Crystal; Space group; System; Functional; Strain energy [meV/atom]; Half-trace of the in-plane stress tensor (compression negative) [GPa]
Li3SbNi2O6; C2/c; -0.75% biaxial strain in the (100) plane; PET-OMat-S (machine-learned potential); 1.038; -2.273